Calculated properties

r²SCAN+rVV10 run on Ru(0001) with one hcp-bound O atom per four top-layer Ru atoms (2×2 periodicity), surface Ru atom (bonded to 9 Ru, and to O of the adsorbate; 1.1 Å below the adsorbate-free surface's top heavy atom; one of 2 alike) beside adsorbed atomic O, adsorbate coverage of 0.99 per nm² (remark: a bond of the surface opens) finished: minimum Ru–Ru bond length = 2.53 Å, length of the longest ruthenium–ruthenium bond = 2.85 Å, Ru–O bond length to the adsorbate = 1.99 Å